DFT (LDA) predicts that a neutral Au interstitial in sodium gold lead selenide NaAuPbSe₂ in P-1, triclinic (supercell size: 30 atoms, reference: pure elements) (remark: doubtful: it includes the strain energy of another functional's geometry) has an E_form of 1.05 eV.